Within DFT-PBEsol, Al<sub>3</sub>PAsSb [C222<sub>1</sub>, no. 20] is found to have a compression modulus of 69 GPa. Within DFT (LDA), InSiTe3 [R-3] is found to have a compression modulus of 29 GPa. Ga<sub>2</sub>InZr<sub>6</sub>N<sub>3</sub> [C2/m, no. 12] was studied in MACE-MPA-0 (machine-learned potential), where its compression modulus equals 123 GPa. Ti<sub>4</sub>Si<sub>3</sub>GeTe<sub>4</sub> [I-42m, no. 121] was studied in DFT-PBEsol, where its compression modulus equals 78 GPa. GaIn<sub>3</sub>PSb<sub>3</sub> [Amm2, no. 38] was studied in DFT-PBEsol, where its compression modulus equals 47 GPa. In<sub>3</sub>Se<sub>2</sub>S<sub>2</sub> [C2/m, no. 12] was studied in DFT-PBEsol, where its compression modulus equals 46 GPa. Within DFT-PBEsol, TiTaSi<sub>2</sub> [Amm2, no. 38] is found to have a compression modulus of 185 GPa. Cs2Rb2Br3I [Cmmm] was studied in PET-OMAD-S (machine-learned potential), where its compression modulus equals 12 GPa. SrPdH6 [R-3m] was studied in DFT-PBEsol, where its compression modulus equals 38 GPa. Within DFT-PBEsol, MgPbSeTe [R3m, no. 160] is found to have a compression modulus of 52 GPa. Within PET-OMat-S (machine-learned potential), VTa<sub>2</sub>N<sub>3</sub> [Ima2, no. 46] is found to have a compression modulus of 298 GPa. Within PET-OMAD-S (machine-learned potential), Hg<sub>2</sub>SSe [P6<sub>3</sub>mc, no. 186] is found to have a compression modulus of 53 GPa.